DFT results

Calculations on C on Al's site next to a vacancy of Al in α-Al2O3 [R-3c] (charge +2, spin 2, about C1 symmetry, nucleus: O with 4 Al at 1.87 to 2.00 Å, 9.22 Å from the atom with the most spin) with r²SCAN on HSE06 geometries (remark: the ground state is unsure; in a test radical the isotropic part was over 25% off the all-electron value) yield a ¹⁷O Fermi contact term of -8.38 MHz and a ¹⁷O anisotropic hfi parameter (A∥ − a)/2 of -6.47 MHz.